crystal	space group	system	functional	remark	cleaving energy [J/m^2]
SnPS$_3$	R$\bar{3}$, no. 148	sheet, 1L	r2SCAN+rVV10	-	0.23
orthorhombic GeSe	-	sheet, 3 ML	rev-vdW-DF2	doubtful	0.46
MoAsI	R3m, no. 160	sheet, 5 ML	PBE+D3(BJ)	-	1.17
HfTe2	P-3m1	sheet, 1 layer	PBE+D3(BJ)	-	0.52
rhombohedral SbI$_3$	R$\bar{3}$, no. 148	sheet, 1L	PBE+D3(BJ)	-	0.21
rhombohedral MoS$_2$	-	sheet, 1L	PET-OMat-S+D3(BJ) (machine-learned potential)	-	0.48
BiSbSe$_3$	R3m, no. 160	sheet, 1L	r2SCAN+D3(BJ)	-	0.32
SnZrSe$_4$	P2/m, no. 10	sheet, 1L	DFT-LDA	-	0.26